First-principles data

cubic GaTa4P4Te4 in No. 216 by DFT (PBE) => largest site-resolved magnetic moment 0.22 μ_B, magnetic polarization J 0.00 T, magnitude of the spin polarization at the Fermi level 0.0 %, min(E_non-FM) − EFM -3 meV per magnetic atom
Heusler ScPd2In in No. 225 by DFT (PBE) => modulus of elasticity in shear 40 GPa, elastic modulus 107 GPa
LiAgIn2S4 in Pc by r2SCAN+rVV10 => net magnetization 0.00 μB/atom
orthorhombic ordered Rb0.2Li0.8F in No. 38 by DFT (PBE) => mean atomic volume 12.2 Å3/atom
rhombohedral lead fluoride (PbF3) in No. 148 by r2SCAN meta-GGA => mean atomic volume 13.8 Å3/atom
MgIn2S4 in I-4 by HSE06 hybrid DFT => calculated band gap 3.03 eV
LaYIr4P4 in P4mm by r2SCAN meta-GGA => mean atomic volume 16.5 Å3/atom
tetragonal Sr2TaO3N in No. 107 by r2SCANh => net magnetization 0.00 μB/atom
rhombohedral intermetallic FeNi5 in No. 155 by r2SCAN meta-GGA => density 9.03 g/cm³, ΔE vs. competing phases 55 meV/atom, E_coh 4.69 eV/atom, Fermi-level density of states 0.90 per eV per atom
Cs2NaP7 in Cc by r2SCAN+rVV10 => heat of formation -0.45 eV/atom
RbCuZrSe3 in Cmcm by r2SCAN meta-GGA => mean atomic volume 25.6 Å3/atom
tetragonal intermetallic NpHg in No. 123 by DFT (PBE) => largest site-resolved magnetic moment 3.99 μ_B, magnetic polarization J 0.00 T, magnitude of the spin polarization at the Fermi level 0.0 %, min(E_non-FM) − EFM -30.8 meV per magnetic atom
tetragonal silver chromium oxide (Ag2CrO4) in No. 122 by r2SCAN+U => density 5.53 g/cm³, ΔE vs. competing phases 14 meV/atom; vs expt.: Ag2CrO4 (Pnma): density = 5.625 g/cm³ (298 K)
orthorhombic sodium nickel oxide (NaNiO2) in No. 59, double counting: following, kelvin: 600 by PBEsol+DMFT at 600 K, paramagnetic => maximum single-axis long-lived local moment of the paramagnetic phase from DMFT 1.0 μ_B, largest equal-time local moment along one axis in DMFT 1.33 μ_B
orthorhombic lithium osmium tungsten oxide (LiOsWO6) in No. 60 by r2SCAN+rVV10 => net magnetization 0.00 μB/atom
beta-MgCl2 by vdW-DF3-opt2 => density 2.40 g/cm³, ΔE vs. competing phases -983 meV/atom; vs expt.: MgCl2 (rhombohedral, R-3m): density = 2.32 g/cm³
CrP2O6 in C2 by r2SCAN+U (remark: the magnetic order is undecided) => net magnetization 0.44 μB/atom
monoclinic beryllium palladium bromide (BePdBr4) in No. 15 by HSE06+D3 => calculated min. direct gap 2.53 eV, density 4.72 g/cm³
triclinic rubidium rhodium oxide (Rb8Rh2O9) in No. 2 by r2SCAN meta-GGA => mean atomic volume 22.6 Å3/atom
monoclinic Cu2(AsO4)F in No. 15 by r2SCAN meta-GGA => ΔE vs. competing phases 22 meV/atom
rhombohedral hafnium iron silicide (HfFe4Si3) in No. 166 by DFT (PBE) => calculated band gap 0.00 eV
tetragonal intermetallic Pd6BeZn2Tl in No. 129 by r2SCAN meta-GGA => density 11.33 g/cm³, ΔE vs. competing phases 12 meV/atom, E_coh 3.80 eV/atom, Fermi-level density of states 0.29 per eV per atom
hexagonal intermetallic La2ThAl3 in No. 194 by r2SCAN meta-GGA => mean atomic volume 27.0 Å3/atom
hexagonal intermetallic ZrTi5Al3 in No. 187 by r2SCAN meta-GGA => calculated band gap 0.00 eV